Computed values

Hf3Co3Ni3In2Ga [Imm2] by DFT-LDA (remark: doubtful: it includes the strain energy of another functional's geometry) → enthalpy of mixing ΔH_mix from the F-43m end members HfCoNiIn and HfCoNiGa 11.89 meV atom⁻¹